Calculated properties

According to HSE06, CsLuZnSe3 [Cmcm] has a formation energy of -1.57 eV per atom. At the PBE level, CaY3Au4 [Im-3m] shows a magnetic moment of 0.00 μB per atom. According to r2SCAN+U, BeNiF6 [R-3] has a density of 4.10 g/cm³ and an energy above competing phases of 103 meV/atom. At the r2SCAN+D4 level, AuSbTe [P3m1] shows a density of 9.76 g/cm³, an energy above competing phases of 42 meV/atom and a states at Fermi level of 0.38 per eV per atom.